Calculated properties

Compound & System & Method & Remark & C_Q (e²qQ/h) of ¹⁷O [MHz] & Asymmetry parameter of the nuclear quadrupole interaction \\
\hline
amorphous InGaZnO4 generated with a cooling rate of 3 K/ps & O atom (bonded to 2 Ga and 1 Zn; 3.70 Å from the defect) at interstitial H (charge -1; as a hydroxyl; nearest metals Ga at 2.2 Å, In at 2.5 Å, Zn at 2.6 Å, Ga at 2.7 Å and Ga at 2.8 Å) & r2SCAN & such values missed their lab check; a learned potential made the glass; it may ionize in a larger cell; metals trap two of the electrons, and in HSE06 such forms are almost never as stable as charge +1; includes a lasting rearrangement of the glass & 4.67 & 0.63 \\